DFT results

When HfMnSb in P4/nmm is calculated with r²SCAN, the V/N is 18.6 Å³/atom.

When ErOF in R-3m, No. 166 (+2% equibiaxial strain in (0001)) is calculated with PBEsol, the V/N is 13.0 Å³/atom.

When PtNb2S6 in P-1 (P-1 order) is calculated with r²SCAN+D3(BJ), the V/N is 19.4 Å³/atom.

We ran LDA on HfSeI2 in R3m, No. 160 (remark: doubtful: it relaxed to a cell whose proportions differ from the given one's by over 8%) and found that its V/N is 31.0 Å³/atom.

When Ag2CeN2 in P-3m1 is calculated with r²SCAN+D3(BJ), the V/N is 14.9 Å³/atom.

We ran vdW-DF-cx on K2ZnCl2Br2 in I4/mmm, No. 139 and found that its V/N is 28.4 Å³/atom.

We ran r²SCAN+rVV10 on In4CuO7 in C2/m, No. 12 and found that its V/N is 13.4 Å³/atom.

We ran r²SCAN on Sc2Bi2TeSe in P4mm, No. 99 and found that its V/N is 26.2 Å³/atom.

When Ag5Si in Amm2, No. 38 (uniaxial strain ∥ [100]: +3%) is calculated with PBEsol, the V/N is 16.5 Å³/atom.

When Ru10CuPd in P-6m2, No. 187 is calculated with MACE-MPA-0 (machine-learned potential), the V/N is 13.9 Å³/atom.

We ran CHGNet 0.3.0 (machine-learned potential) on Ta2W5 in C2/m, No. 12 (+3% equibiaxial strain in (001)) and found that its V/N is 16.9 Å³/atom.

We ran LDA on MnInAl2 in I4/mmm, No. 139 and found that its V/N is 15.0 Å³/atom.

We ran PBEsol on Ti3MoAl2 in P4/mmm (at 4 GPa) and found that its V/N is 15.3 Å³/atom.

When Ba5Ga5Sn in P-6m2, No. 187 (-1.2% equibiaxial strain in (0001)) is calculated with r²SCAN, the V/N is 30.8 Å³/atom.

When In2CS in I-42d (+1.5% uniaxial strain along [110]) is calculated with HSE06, the V/N is 20.7 Å³/atom.

When Ca2TiO4 in P4122, No. 91 is calculated with rigid-ion Morse (force field), the V/N is 13.8 Å³/atom.